According to r2SCAN with semicore states, an O atom (bonded to 1 In and 2 Ga at 1.83 to 2.14 Å) in amorphous InGaZnO4 quenched at 3 K/ps (sample 7, generated by quenching, no defect introduced) (remark: such values missed their lab check; a learned potential made the glass) has an oxygen-17 quadrupolar coupling C_Q of 5.60 MHz.
According to r2SCAN+rVV10, the band of the C-H stretch of CH bonded to two C and Hf (5 modes per cell) at the reacting site after the step O-Hf(C5H5)(NMe2)2* → O-HfH(C5H5)(NMe2)* + MeN=CH2 (earlier: HfCp(NMe2)3 binds at O-H and loses NMe2 as HNMe2) on OH-terminated α-cristobalite SiO2(101) with 4.9 single Si-OH groups per nm² (cell area 1.6 nm²) (remark: such values missed their lab check in r2SCAN+rVV10; the product may have lower forms) has a lowest harmonic normal-mode frequency within the band of 3205 cm-1 and an ω_harm (highest mode of the band) of 3242 cm-1.